DFT results

NbZrCrN3 (P3m1, trigonal) by HSE06 → magnetization M 0.00 μB per atom
Sr3HfMoO7 (I4mm) by WC (remark: doubtful) → largest atomic spin magnetic moment 0.005 Bohr magnetons
GeOSe (P213), on the lattice of ZrOSe by PBEsol → lowest zone-center optical phonon frequency (negative if imaginary) -90.04 cm-1
Mo2Ta2S7Se (P3m1) by PBE → calculated E_g 0.00 eV